{"compound": "Ir4La2GeAs3", "space_group": "P-4m2", "method": "r2SCAN", "lattice parameter a [Å]": 4.285, "lattice parameter c [Å]": 10.14}
{"compound": "NiPt2Cr", "space_group": "P4/mmm", "method": "r2SCAN", "lattice parameter a [Å]": 3.849, "lattice parameter c [Å]": 3.689}